Relaxed structures from a DFT study of P on Ga's site at the As core of the 30° Shockley partial in GaAs (F-43m)

They can include metastable forms and reference structures, such as a clean host or a free molecule. Learned potentials proposed many of the starting structures, and made any amorphous part.

The defect in the dipole's cell (As288Ga287P), relaxed in r2SCAN:
576
Lattice="21.4436 -19.6645 0.9696 20.3312 19.6645 -0.8532 0 0 16.0337" pbc="T T T"
As 12.505 9.418 -0.346
Ga 28.726 10.244 -0.298
As 17.205 6.139 -0.175
As 24.157 6.124 -0.153
Ga 26.462 6.943 -0.209
As 19.497 9.401 -0.162
As 26.431 9.397 -0.217
Ga 14.839 10.225 -0.226
Ga 21.814 10.214 -0.162
As 14.857 12.683 -0.202
Ga 24.128 13.486 -0.169
As 21.918 2.85 -0.068
Ga 17.271 3.686 -0.108
Ga 24.222 3.671 -0.096
Ga 19.526 6.946 -0.147
As 21.815 12.671 -0.13
Ga 17.19 13.492 -0.133
As 24.153 15.95 -0.101
Ga 15.145 0.422 0.045
Ga 22.024 0.397 0.049
As 17.25 15.947 -0.048
Ga 19.582 16.777 -0.028
As 12.868 -0.427 0.1
Ga 26.858 -2.862 0.242
Ga 12.955 -2.877 0.26
As 29.295 -6.947 0.413
Ga 10.691 -6.182 0.434
As 10.677 -3.735 0.389
As 31.64 -3.588 0.398
Ga 31.622 -6.07 0.503
As 8.385 -6.981 0.577
Ga 6.144 -2.95 0.65
Ga 3.993 0.483 0.848
Ga 33.996 -2.806 0.862
As 6.307 -0.433 0.955
As 41.223 -0.425 1.096
Ga 38.934 0.414 1.162
As 4.27 2.904 1.208
As 34.159 -0.363 1.279
Ga 6.64 3.664 1.399
As 6.67 6.125 1.41
Ga 34.488 3.753 1.504
As 34.526 6.196 1.531
Ga 9.007 6.935 1.59
Ga 11.336 10.26 1.632
As 32.19 2.996 1.671
As 13.711 6.156 1.744
Ga 29.91 7.004 1.665
As 29.89 9.447 1.682
As 11.483 2.869 1.762
Ga 13.797 3.708 1.833
Ga 27.682 3.68 1.848
As 27.625 6.138 1.786
Ga 16.038 6.962 1.817
As 16.012 9.416 1.792
As 22.965 9.392 1.839
Ga 18.337 10.223 1.84
Ga 25.274 10.207 1.796
As 25.261 12.661 1.825
As 18.438 2.859 1.919
As 25.385 2.854 1.911
Ga 20.751 3.67 1.925
As 20.686 6.124 1.865
Ga 22.998 6.938 1.852
As 18.348 12.679 1.873
Ga 20.669 13.496 1.885
Ga 23.043 16.786 1.936
As 9.429 -0.386 1.978
As 30.039 -0.411 1.953
Ga 25.518 0.4 2.011
As 20.722 15.954 1.965
As 16.247 -0.408 2.094
As 23.218 -0.425 2.05
Ga 18.556 0.409 2.063
Ga 11.731 0.453 2.056
As 18.736 -16.787 2.211
Ga 21.05 -15.96 2.181
As 21.04 -3.688 2.19
Ga 16.39 -2.86 2.203
Ga 23.354 -2.877 2.196
As 21.11 -13.505 2.26
Ga 16.498 -12.664 2.311
Ga 23.431 -12.69 2.277
As 16.5 -10.214 2.329
As 23.453 -10.234 2.301
Ga 18.81 -9.404 2.293
As 18.786 -6.951 2.27
As 25.771 -6.973 2.317
Ga 14.144 -6.137 2.333
Ga 21.1 -6.141 2.261
As 14.09 -3.684 2.276
As 28.05 -3.685 2.289
Ga 9.483 -2.912 2.348
Ga 30.369 -2.823 2.323
Ga 11.863 -9.397 2.442
Ga 25.781 -9.432 2.35
As 11.834 -6.939 2.448
Ga 28.093 -6.142 2.388
Ga 32.165 0.655 2.374
As 30.458 -10.257 2.505
As 32.794 -6.931 2.544
Ga 7.233 -6.198 2.605
As 7.224 -3.742 2.66
Ga 35.136 -6.145 2.761
As 35.188 -3.688 2.844
Ga 37.545 -2.887 2.934
As 2.935 -0.411 2.905
Ga 0.608 0.415 2.997
As 37.786 -0.434 3.143
Ga 7.406 0.47 3.08
Ga 35.503 0.371 3.244
As 7.789 2.874 3.426
As 35.618 2.861 3.458
Ga 33.375 7.008 3.548
As 10.174 6.088 3.634
Ga 10.187 3.608 3.684
Ga 31.085 3.85 3.685
As 31.051 6.266 3.672
Ga 12.506 6.943 3.723
As 12.5 9.415 3.665
Ga 28.738 10.228 3.708
As 28.843 2.861 3.839
As 17.2 6.13 3.837
Ga 26.468 6.949 3.796
As 19.493 9.395 3.846
As 26.434 9.402 3.79
Ga 14.834 10.228 3.784
Ga 21.81 10.209 3.849
As 14.849 12.69 3.81
Ga 24.123 13.481 3.85
As 21.921 2.85 3.938
As 14.947 2.862 3.873
Ga 17.27 3.676 3.91
Ga 24.223 3.668 3.91
As 24.163 6.123 3.853
Ga 19.521 6.94 3.864
As 21.812 12.665 3.88
Ga 17.182 13.495 3.88
As 24.157 15.94 3.923
Ga 22.054 0.397 4.042
Ga 28.912 0.379 3.979
As 17.237 15.951 3.969
Ga 19.567 16.78 3.984
As 19.755 -0.419 4.057
As 26.627 -0.426 4.058
Ga 15.042 0.413 4.077
As 22.205 -16.787 4.176
Ga 17.581 -15.962 4.232
Ga 24.531 -15.956 4.2
As 17.565 -3.685 4.203
As 24.531 -3.702 4.224
Ga 19.871 -2.871 4.182
As 12.703 -0.419 4.174
As 17.641 -13.502 4.298
As 24.596 -13.502 4.284
Ga 19.952 -12.685 4.271
As 19.967 -10.228 4.295
Ga 15.345 -9.402 4.341
Ga 22.284 -9.416 4.3
As 15.318 -6.953 4.321
As 22.266 -6.962 4.276
Ga 24.589 -6.157 4.305
Ga 17.624 -6.138 4.272
Ga 12.92 -2.868 4.273
Ga 26.848 -2.871 4.258
Ga 26.93 -12.698 4.371
As 13.04 -10.216 4.412
As 26.959 -10.235 4.374
As 29.299 -6.935 4.421
As 10.599 -3.603 4.443
As 31.656 -3.583 4.403
Ga 29.29 -9.408 4.481
Ga 10.655 -6.101 4.452
Ga 31.628 -6.065 4.509
As 8.382 -6.986 4.592
Ga 6.139 -2.924 4.732
Ga 34.035 -2.842 4.854
Ga 32.25 0.653 4.857
As 6.31 -0.465 4.996
Ga 4.029 0.431 4.972
As 41.185 -0.419 5.098
Ga 38.885 0.416 5.184
As 4.242 2.883 5.238
As 34.372 -0.428 5.272
Ga 6.578 3.717 5.385
As 6.646 6.163 5.431
Ga 34.51 3.761 5.479
As 34.533 6.203 5.532
As 32.228 2.978 5.635
Ga 8.993 6.941 5.599
Ga 11.332 10.263 5.641
Ga 29.905 7.005 5.702
As 29.89 9.442 5.702
As 11.394 2.793 5.761
Ga 13.734 3.657 5.839
Ga 27.673 3.681 5.826
As 13.684 6.119 5.754
As 27.619 6.137 5.794
Ga 16.017 6.939 5.825
As 15.999 9.397 5.798
As 22.961 9.384 5.848
Ga 18.326 10.208 5.847
Ga 25.27 10.194 5.807
As 25.254 12.643 5.84
As 30.24 -0.351 5.949
As 18.447 2.856 5.927
As 25.378 2.851 5.919
Ga 20.758 3.668 5.933
As 20.687 6.12 5.873
Ga 22.998 6.932 5.858
As 18.338 12.664 5.878
Ga 20.657 13.484 5.894
Ga 18.587 0.405 6.038
Ga 25.481 0.396 6.047
As 20.702 15.939 5.97
Ga 23.015 16.774 5.95
As 16.29 -0.419 6.051
As 23.192 -0.432 6.073
As 18.723 -16.785 6.22
Ga 21.042 -15.96 6.194
As 21.036 -3.692 6.202
Ga 16.399 -2.871 6.196
Ga 23.35 -2.884 6.208
As 21.108 -13.503 6.268
Ga 16.504 -12.661 6.316
Ga 23.429 -12.684 6.29
As 16.502 -10.212 6.338
As 23.454 -10.228 6.311
Ga 18.812 -9.404 6.302
As 18.785 -6.952 6.281
As 25.778 -6.96 6.329
Ga 14.153 -6.154 6.327
Ga 21.098 -6.144 6.273
As 14.104 -3.702 6.257
As 28.073 -3.663 6.295
Ga 30.399 -2.784 6.323
Ga 11.607 0.38 6.269
Ga 11.871 -9.43 6.42
Ga 25.782 -9.419 6.368
As 11.854 -6.984 6.4
Ga 28.105 -6.125 6.397
As 30.454 -10.252 6.514
As 32.789 -6.928 6.555
Ga 7.225 -6.222 6.626
Ga 9.509 -2.991 6.597
As 7.221 -3.785 6.706
Ga 35.129 -6.142 6.78
As 35.171 -3.684 6.877
As 2.826 -0.423 6.926
Ga 37.521 -2.872 6.951
Ga 0.55 0.42 7.001
Ga 7.336 0.44 7.051
As 37.705 -0.412 7.182
As 9.502 -0.612 7.276
Ga 35.409 0.451 7.324
As 7.759 2.853 7.375
As 35.599 2.91 7.477
As 10.16 6.084 7.638
Ga 33.371 6.999 7.557
Ga 10.153 3.605 7.681
Ga 31.085 3.73 7.672
As 31.07 6.182 7.671
Ga 12.493 6.937 7.729
As 12.495 9.409 7.67
Ga 28.724 10.216 7.719
As 28.814 2.883 7.838
As 17.2 6.132 7.842
Ga 26.46 6.932 7.807
As 26.427 9.383 7.8
Ga 14.829 10.217 7.791
As 14.849 12.676 7.815
Ga 28.995 0.437 7.914
As 21.92 2.846 7.949
As 14.953 2.853 7.869
Ga 17.267 3.681 7.909
Ga 24.223 3.666 7.92
As 24.155 6.117 7.864
Ga 19.521 6.939 7.87
As 19.488 9.392 7.855
Ga 21.804 10.203 7.857
As 21.799 12.656 7.89
Ga 17.179 13.487 7.884
Ga 24.108 13.469 7.858
As 24.126 15.919 7.93
As 26.695 -0.415 8.036
As 17.233 15.942 7.966
Ga 19.558 16.774 7.99
As 12.958 -0.46 8.143
As 19.727 -0.42 8.075
Ga 15.205 0.411 8.065
Ga 22.029 0.392 8.06
As 22.185 -16.786 8.189
Ga 17.581 -15.955 8.247
Ga 24.513 -15.958 8.218
As 17.557 -3.686 8.214
As 24.54 -3.699 8.235
Ga 19.863 -2.871 8.191
As 17.639 -13.497 8.31
As 24.589 -13.504 8.297
Ga 19.953 -12.683 8.283
As 19.969 -10.227 8.305
Ga 22.288 -9.416 8.314
As 15.309 -6.957 8.333
As 22.271 -6.961 8.287
Ga 24.595 -6.157 8.32
Ga 17.616 -6.139 8.282
Ga 12.979 -2.92 8.282
Ga 26.858 -2.864 8.26
Ga 26.92 -12.694 8.399
As 13.026 -10.216 8.425
As 26.954 -10.234 8.394
Ga 15.336 -9.408 8.351
As 29.294 -6.937 8.433
As 31.64 -3.584 8.416
Ga 29.286 -9.41 8.493
Ga 10.725 -6.306 8.459
Ga 31.622 -6.065 8.521
As 10.749 -3.899 8.45
As 8.392 -7.019 8.599
Ga 6.091 -2.917 8.729
Ga 33.997 -2.802 8.878
As 6.12 -0.453 8.93
Ga 3.885 0.421 8.989
As 41.178 -0.427 9.107
Ga 38.904 0.416 9.171
As 4.221 2.864 9.247
As 34.164 -0.36 9.291
Ga 6.585 3.653 9.379
As 6.647 6.114 9.442
Ga 34.488 3.755 9.521
As 34.523 6.2 9.549
Ga 8.986 6.924 9.608
Ga 11.328 10.254 9.648
As 11.431 2.802 9.733
As 32.19 2.998 9.69
Ga 29.909 6.995 9.683
As 29.892 9.432 9.701
As 9.554 -0.631 9.816
Ga 13.747 3.672 9.832
As 13.694 6.129 9.754
As 27.623 6.131 9.804
Ga 16.021 6.945 9.832
As 15.999 9.4 9.808
Ga 25.27 10.196 9.812
As 25.259 12.644 9.84
As 18.443 2.856 9.932
As 25.384 2.851 9.929
Ga 20.753 3.668 9.939
Ga 27.681 3.676 9.866
As 20.685 6.12 9.881
Ga 22.997 6.932 9.868
As 22.962 9.383 9.855
Ga 18.324 10.21 9.857
As 18.33 12.664 9.889
Ga 20.648 13.479 9.904
As 30.04 -0.41 9.972
Ga 25.515 0.398 10.029
As 20.683 15.932 9.981
Ga 22.993 16.76 9.954
As 16.294 -0.416 10.111
As 23.214 -0.427 10.069
Ga 11.75 0.378 10.081
Ga 18.586 0.407 10.079
As 18.723 -16.786 10.231
Ga 21.037 -15.958 10.208
As 21.037 -3.688 10.208
Ga 16.41 -2.869 10.219
Ga 23.352 -2.879 10.214
As 21.107 -13.504 10.282
Ga 16.497 -12.664 10.329
Ga 23.431 -12.694 10.307
As 16.497 -10.214 10.348
As 23.452 -10.238 10.327
Ga 18.808 -9.404 10.31
As 18.783 -6.951 10.289
As 25.771 -6.981 10.349
Ga 21.097 -6.142 10.279
As 14.12 -3.706 10.296
As 28.049 -3.686 10.309
Ga 30.369 -2.823 10.342
Ga 25.783 -9.444 10.396
Ga 14.156 -6.158 10.351
Ga 28.092 -6.143 10.411
Ga 9.553 -3.027 10.387
Ga 32.168 0.656 10.391
As 30.45 -10.265 10.524
Ga 11.878 -9.446 10.465
As 11.866 -7.008 10.478
As 32.79 -6.935 10.561
Ga 7.231 -6.209 10.614
As 7.246 -3.778 10.667
Ga 35.131 -6.148 10.778
As 35.182 -3.69 10.861
Ga 7.418 0.292 10.894
Ga 37.537 -2.888 10.954
As 2.76 -0.445 10.957
Ga 0.504 0.416 11.036
As 37.78 -0.434 11.166
Ga 35.5 0.37 11.264
As 7.831 2.729 11.335
As 35.613 2.861 11.478
As 10.173 6.06 11.635
Ga 33.376 7.003 11.577
Ga 10.186 3.574 11.675
Ga 31.084 3.85 11.705
As 31.05 6.265 11.693
Ga 12.499 6.932 11.732
As 12.496 9.405 11.678
Ga 28.735 10.224 11.724
As 17.199 6.128 11.85
Ga 26.466 6.946 11.813
As 26.432 9.396 11.806
Ga 14.828 10.222 11.8
As 14.843 12.684 11.827
As 14.946 2.86 11.87
As 28.842 2.861 11.858
Ga 17.266 3.676 11.915
Ga 24.222 3.668 11.927
As 24.162 6.122 11.871
Ga 19.519 6.937 11.878
As 19.489 9.39 11.862
Ga 21.805 10.203 11.863
As 21.805 12.655 11.893
Ga 17.175 13.489 11.898
Ga 24.115 13.474 11.857
As 24.149 15.919 11.917
Ga 28.911 0.379 11.997
As 21.92 2.85 11.955
As 17.226 15.945 11.989
Ga 19.554 16.773 12.005
As 19.757 -0.417 12.086
As 26.625 -0.426 12.077
Ga 15.089 0.414 12.082
Ga 22.055 0.398 12.064
As 22.182 -16.792 12.203
Ga 24.521 -15.979 12.229
As 17.569 -3.685 12.23
As 24.529 -3.7 12.244
Ga 19.873 -2.869 12.203
As 12.787 -0.43 12.163
Ga 17.575 -15.96 12.253
As 17.637 -13.501 12.318
As 24.592 -13.524 12.316
Ga 19.948 -12.683 12.291
As 19.962 -10.227 12.315
Ga 22.28 -9.415 12.321
As 22.263 -6.96 12.295
Ga 24.586 -6.155 12.328
Ga 17.625 -6.137 12.294
Ga 12.939 -2.881 12.281
Ga 26.846 -2.871 12.277
Ga 26.943 -12.772 12.431
As 26.966 -10.287 12.419
Ga 15.344 -9.403 12.365
As 15.319 -6.954 12.35
As 29.296 -6.949 12.441
As 10.654 -3.704 12.448
As 31.654 -3.589 12.422
As 13.042 -10.223 12.453
Ga 29.286 -9.426 12.504
Ga 10.678 -6.163 12.467
Ga 31.625 -6.073 12.528
As 8.385 -6.997 12.602
Ga 6.098 -2.85 12.657
Ga 34.034 -2.845 12.873
Ga 4.084 0.321 12.887
Ga 32.252 0.651 12.877
As 6.367 -0.464 12.972
As 41.147 -0.428 13.149
Ga 38.861 0.414 13.223
As 4.235 2.789 13.246
As 34.374 -0.431 13.294
Ga 6.611 3.456 13.331
Ga 34.508 3.759 13.502
As 6.693 5.98 13.487
As 34.532 6.201 13.56
Ga 9.001 6.895 13.609
As 32.227 2.977 13.655
Ga 29.904 7.012 13.723
As 29.889 9.451 13.723
Ga 11.327 10.247 13.655
As 11.443 2.809 13.754
Ga 13.756 3.675 13.841
Ga 27.672 3.684 13.845
As 13.699 6.132 13.762
As 27.62 6.141 13.812
Ga 16.027 6.949 13.838
As 16.006 9.404 13.813
Ga 25.272 10.201 13.822
As 25.26 12.651 13.846
As 18.443 2.86 13.94
As 25.377 2.854 13.938
Ga 20.755 3.67 13.948
As 20.688 6.123 13.888
Ga 22.999 6.935 13.874
As 22.964 9.388 13.863
Ga 18.332 10.213 13.863
As 18.343 12.667 13.895
Ga 20.662 13.485 13.906
Ga 23.028 16.771 13.943
As 9.292 -0.47 14.018
As 30.24 -0.353 13.966
As 20.712 15.939 13.983
As 16.283 -0.411 14.085
As 23.19 -0.427 14.096
Ga 18.581 0.409 14.067
Ga 25.48 0.399 14.066
As 18.717 -16.787 14.243
Ga 21.035 -15.96 14.215
As 21.035 -3.688 14.224
Ga 16.399 -2.864 14.221
Ga 23.348 -2.878 14.227
Ga 11.601 0.375 14.175
As 21.102 -13.504 14.289
Ga 16.502 -12.661 14.337
Ga 23.423 -12.685 14.306
As 23.452 -10.229 14.328
Ga 18.809 -9.402 14.323
As 25.778 -6.967 14.346
As 18.783 -6.95 14.304
Ga 21.096 -6.141 14.292
As 14.102 -3.689 14.286
As 28.072 -3.666 14.312
Ga 30.397 -2.786 14.34
As 16.5 -10.211 14.362
Ga 25.784 -9.429 14.386
Ga 14.151 -6.142 14.353
Ga 28.103 -6.129 14.414
As 30.451 -10.286 14.53
Ga 11.869 -9.415 14.46
As 11.85 -6.968 14.451
Ga 9.489 -2.881 14.475
As 32.786 -6.94 14.572
Ga 7.228 -6.195 14.626
As 7.219 -3.757 14.634
Ga 35.126 -6.148 14.798
As 35.17 -3.688 14.897
As 2.868 -0.429 14.897
Ga 37.521 -2.877 14.974
Ga 0.586 0.415 15.014
As 37.702 -0.417 15.222
Ga 35.408 0.447 15.353
As 7.964 2.698 15.55
As 35.6 2.905 15.497
Ga 33.369 7.006 15.582
Ga 10.296 3.63 15.726
Ga 31.085 3.733 15.69
As 10.19 6.095 15.656
As 31.07 6.186 15.69
Ga 12.52 6.95 15.742
Ga 28.996 0.439 15.929
As 14.954 2.868 15.884
As 28.814 2.885 15.856
P 8.317 0.329 15.983
As 19.72 -0.415 16.101
As 26.697 -0.414 16.052
As 22.205 -16.788 16.2
Ga 24.537 -15.959 16.2
As 17.552 -3.68 16.238
As 24.54 -3.694 16.248
Ga 19.86 -2.867 16.212
Ga 17.58 -15.957 16.267
As 17.639 -13.499 16.328
As 24.595 -13.508 16.303
Ga 19.95 -12.683 16.3
As 19.968 -10.227 16.322
Ga 22.285 -9.414 16.327
As 22.271 -6.959 16.301
Ga 24.593 -6.15 16.329
Ga 17.614 -6.134 16.304
Ga 26.939 -12.736 16.389
As 26.964 -10.264 16.397
Ga 15.334 -9.4 16.373
As 15.305 -6.948 16.357
As 13.024 -10.206 16.456
Ga 29.289 -9.422 16.502
